{"formula": "Sr2TaSnO6", "sg": "Fm-3m", "xc": "MACE-MPA-0 (machine-learned potential)", "Hill shear modulus [GPa]": 65.02, "VRH Young's modulus [GPa]": 163.5, "stiffness matrix element C11 [GPa]": 228.7, "stiffness matrix element C12 [GPa]": 54.13, "stiffness matrix element C44 [GPa]": 53.31, "Hill-averaged Poisson ratio": 0.257}
{"formula": "AuBi2", "sg": "Fm-3m", "xc": "SevenNet-0 (machine-learned potential)", "Hill shear modulus [GPa]": 9.54, "VRH Young's modulus [GPa]": 27.30, "stiffness matrix element C11 [GPa]": 83.32, "stiffness matrix element C12 [GPa]": 57.87, "stiffness matrix element C44 [GPa]": 7.85, "Hill-averaged Poisson ratio": 0.431}